Computed values

1. Hg1 Na1 Ti1 [P4/nmm]: r²SCAN E<sub>form</sub> 0.1 eV atom⁻¹
2. Lu1 Ni1 O2 [C2/m]: r²SCAN+U E<sub>form</sub> -2.5 eV atom⁻¹
3. Cr2 Mn6 Ti3 Zr1 [P3m1]: r²SCAN E<sub>form</sub> -0.1 eV atom⁻¹
4. Hf1 O7 Ta2 [Ima2]: r²SCAN+rVV10 E<sub>form</sub> -3.3 eV atom⁻¹
5. F1 O8 P1 V4 [P4/n]: r²SCAN+U E<sub>form</sub> -2.5 eV atom⁻¹
6. Ge1 Pd1 Sc2 [P2<sub>1</sub>/m]: r²SCAN E<sub>form</sub> -0.9 eV atom⁻¹
7. In3 S4 Sb1 [P2<sub>1</sub>/m]: r²SCAN E<sub>form</sub> -0.6 eV atom⁻¹
8. S3 Sb2 Se8 W4 [R3]: optB86b-vdW E<sub>form</sub> -0.4 eV atom⁻¹
9. O10 Rh3 V2 [P2<sub>1</sub>/c]: r²SCAN E<sub>form</sub> -1.7 eV atom⁻¹
10. As2 Ga2 Zn1 [R-3m]: r²SCAN+rVV10 E<sub>form</sub> -0.2 eV atom⁻¹
11. Au7Sn2 [C2/c], no spin: r²SCAN E<sub>form</sub> 0.0 eV atom⁻¹
12. Ba6 Lu6 O42 Rb8 Sn1 Te7 [R-3]: r²SCAN E<sub>form</sub> -2.4 eV atom⁻¹
13. As2 Ba1 Ca1 Pt1 [C2/m]: r²SCAN E<sub>form</sub> -1.1 eV atom⁻¹
14. Na1 Nb1 O3 [P6<sub>3</sub>/mmc]: r²SCAN E<sub>form</sub> -2.2 eV atom⁻¹; vs expt.: Na1 Nb1 O3 (Pbcm): formation enthalpy -1315.9 kJ/mol (298 K)
15. In4Hf3O12 [R3]: r²SCAN E<sub>form</sub> -2.7 eV atom⁻¹
16. As4 Cr1 Mg5 [R3m]: r²SCAN+rVV10 E<sub>form</sub> -0.6 eV atom⁻¹
17. C4 Ta2 Ti3 [C2/m]: r²SCAN E<sub>form</sub> -0.9 eV atom⁻¹
18. Se3 Si2 [P6<sub>3</sub>/mmc]: r²SCAN+rVV10 E<sub>form</sub> -0.2 eV atom⁻¹
19. Ta13Ge2 [Pnnm], no spin: r²SCAN E<sub>form</sub> -0.1 eV atom⁻¹
20. Mn1 N5 Zr3 [P1]: r²SCAN E<sub>form</sub> -1.5 eV atom⁻¹
21. LiAgSn2F10·2H2O [P1]: r²SCAN E<sub>form</sub> -2.1 eV atom⁻¹
22. Sr3NiO5 [P4/mmm]: r²SCAN+U E<sub>form</sub> -2.4 eV atom⁻¹
23. Zn2SnO3(CO3) [P2/m]: r²SCAN+rVV10 E<sub>form</sub> -1.7 eV atom⁻¹
24. Ag1 In1 S2 [Cm]: r²SCAN E<sub>form</sub> -0.5 eV atom⁻¹